3C-SiC (F-43m), Pd on Si's site, charge +2, no free-carrier scattering, 1e20 defects/cm³ | PBEsol (partly with r²SCAN force constants) + T-matrix and Boltzmann transport (remark: the same calculation in r2SCAN missed its lab check on dopants that give free carriers; may not be converged in the phonon mesh; from a small supercell, whose images affect the defect strongly) | κL (300 K, defect mass perturbation only) 203 W/m-K